Simulation summary

Compound	Case	Functional	Remark	ΔΔE_TS (covered − clean, each vs. gas phase) [eV]
reaction Rh(acac)(cod)* → Rh(cyclo[CH2CH2CHCHCH2CHCHCH])(acac)* + H* on Rh(111) precovered with 10.2 H per nm²	1.57 nm² cell, acac: acetylacetonate, cod: 1,5-cyclooctadiene	rev-vdW-DF2	this method missed its lab check on clean surfaces' barriers; it binds differently on the clean surface	0.53
the reaction Mo(C6H6)2* → Mo(C6H6)* + C6H6* on Mo(110) precovered with 1.7 C6H6 per nm²	1.75 nm² cell	RPBE//rev-vdW-DF2	the clean surface's value is doubtful; DFT didn't follow the whole path; it binds differently on the clean surface	1.33
the reaction SiH4* + Cl* → SiH3* + HCl* on Co/Si-terminated CoSi(100) precovered with 8.5 Cl per nm²	1.17 nm² cell	r²SCAN+rVV10//rev-vdW-DF2	the same calculation in rev-vdW-DF2 missed its lab check on clean surfaces' barriers; the barrier may be too high, as the path starts above the reactants' lowest state; the surface itself rearranges; the layer rearranges into a higher form than its reference, and a lower one may exist; the slab's lower magnetic state isn't used; it binds differently on the clean surface	3.85
reaction Ru(EtCp)(dmpd)* → Ru(EtCp)* + dmpd* on Ru(0001) precovered with 10.1 H per nm²	1.59 nm² cell, dmpd: 2,4-dimethylpentadienyl	rev-vdW-DF2	this method missed its lab check on clean surfaces' barriers; the search may have missed a lower arrangement of the layer; only an estimate, as no saddle converged; the clean surface's value is doubtful; further bonds break past the saddle	0.10
the reaction Ir(MeCp)(cod)* → Ir(cyclo[CCH2CH2CHCHCH2CH2CH])(MeCp)* + H* on Ir(111) precovered with 0.6 (MeCp) per nm²	1.61 nm² cell, cod: 1,5-cyclooctadiene	r²SCAN+rVV10//rev-vdW-DF2	the same calculation in rev-vdW-DF2 missed its lab check on clean surfaces' barriers; it binds differently on the clean surface; the clean surface's value is doubtful	0.39
CuAl2(001) surface reaction C2H5* → C2H4* + H* (θ phase, Al-terminated slab, 10.9 at./nm² of preadsorbed O)	1.46 nm² cell	r²SCAN+rVV10//rev-vdW-DF2	the same calculation in rev-vdW-DF2 missed its lab check on clean surfaces' barriers; the layer has a lower arrangement that the search missed; the surface itself rearranges; may include a further rebuilding of the surface	-0.58
the reaction Mo(N(CH3)2)4* → Mo(N(CH3)2)3* + N(CH3)2* on Si-terminated tetragonal MoSi2(112) precovered with 15.7 Si per nm²	1.65 nm² cell	optB88-vdW//rev-vdW-DF2	the same calculation in rev-vdW-DF2 missed its lab check on clean surfaces' barriers; the barrier may be too high, as the path starts above the reactants' lowest state; the search may have missed a lower arrangement of the layer; the layer is metastable; the clean surface's value is doubtful; the clean surface's cell may differ in width; it binds differently on the clean surface	-0.91